- Cr5VTa2Ti in P-3m1, compare: elements: DFT-LDA V0 (LDA) 13.12 A^3/atom, E_f (LDA) -0.132 eV per atom